amorphous In-Ga oxide (In:Ga = 1:1), 36 Ga atoms, defect-free, quenched sample 7 / HSE06 on r²SCAN geometries (remark: such values missed their lab check; a learned potential made the glass) / avg. ⁷¹Ga QCC magnitude (C_Q, all sites) 17.7 MHz / average absolute ⁷¹Ga NQCC (C_Q) across the 25 sites bonded to 4 O atoms 17.2 MHz / average absolute ⁷¹Ga NQCC (C_Q) across the 11 sites bonded to 5 O atoms 18.8 MHz